First-principles data

Q: What does r2SCAN+rVV10 give for the band of the antisymmetric deformation of CH3 bonded to O (6 modes per cell) at the reacting site after the step Hf-O-H* + Ti(OMe)4 → Hf-O-Ti(OMe)3* + MeOH (earlier: HfCl4 binds at O-H and loses Cl as HCl, then H2O replaces the grafted group's Cl with OH, releasing HCl (three times)) on α-cristobalite SiO₂(101) with a single-silanol density of 4.9 nm⁻² (1.6 nm² cell) (remark: such values missed their lab check in r2SCAN+rVV10; the product may have lower forms)?
A: The harmonic band position averaged over modes with intensities as weights is 1479 cm⁻¹ and the harmonic frequency with H replaced by D is 1066 cm⁻¹.